Task: estimate the PBEsol result for PtIn2SnO6 (R3) (on the lattice of NiIn2SnO6).
Answer: calculated energy band gap 0.00 eV

Q: What does HSE06 give for bismuth(III) arsenate (BiAsO<sub>4</sub>) (I4<sub>1</sub>/amd, no. 141) (remark: doubtful: two programs disagree under PBEsol)?
A: The calculated energy band gap is 4.87 eV.

Q: What does WC give for Au<sub>8</sub>Ba<sub>2</sub>Bi<sub>3</sub>Sb (Pm, no. 6)?
A: The calculated energy band gap is 0.00 eV.

Q: What does GW (G0W0 from PBE) give for Ca<sub>2</sub>O<sub>9</sub>Sc<sub>4</sub>Sr (R32, no. 155)?
A: The calculated energy band gap is 5.72 eV.

Q: What does GAM give for ordered GaSbP<sub>1.25</sub>As<sub>0.75</sub> (Pmm2, no. 25) (remark: doubtful: it relaxed to a cell whose proportions differ from the given one's by over 8%)?
A: The calculated energy band gap is 0.00 eV.

Task: estimate the r2SCAN result for C<sub>3</sub>GaNb<sub>4</sub> (P6<sub>3</sub>/mmc, no. 194) (under biaxial strain of -1.6% in the (0001) plane).
Answer: calculated energy band gap 0.00 eV

Task: estimate the PBEsol result for BaRhSbO6 (P-31c) (on the lattice of BaRhBiO6).
Answer: calculated energy band gap 0.00 eV

Task: estimate the PBEsol result for OsS<sub>4</sub>W<sub>3</sub> (P-1, no. 2).
Answer: calculated energy band gap 0.00 eV

Q: What does TASK give for cobalt phosphoselenide (CoPSe) (P2<sub>1</sub>/c, no. 14) (under biaxial strain of +2.4% in the (100) plane)?
A: The calculated energy band gap is 0.27 eV.

Task: estimate the r2SCAN result for a 2D form of zinc dichloride (ZnCl<sub>2</sub>).
Answer: calculated energy band gap 5.34 eV

Q: What does HSE06 give for Hf<sub>3</sub>N<sub>4</sub>Nb<sub>3</sub>O<sub>6</sub> (Amm2, no. 38)?
A: The calculated energy band gap is 0.00 eV.

Task: estimate the r²SCANh result for cubic monocalcium silicate perovskite (under biaxial strain of -2.25% in the (001) plane).
Answer: calculated energy band gap 6.16 eV

Q: What does HSE03 give for BiO<sub>6</sub>Pb<sub>2</sub>Ru (Fm-3m, no. 225)?
A: The calculated energy band gap is 0.57 eV.

Task: estimate the SOGGA result for ordered Ga<sub>0.625</sub>Al<sub>0.375</sub>P (Amm2, no. 38) (uniaxial strain ε = -1% along [001]).
Answer: calculated energy band gap 1.28 eV

Task: estimate the OFR2 result for Ag<sub>2</sub>Ca<sub>3</sub>Ga (P4/mmm, no. 123) (+2% equibiaxial strain in (100), other strain components zero).
Answer: calculated energy band gap 0.00 eV

Q: What does HSE06 give for SnGeSi6 (I-4) (+1.2% biaxial strain in the (100) plane)?
A: The calculated energy band gap is 0.94 eV.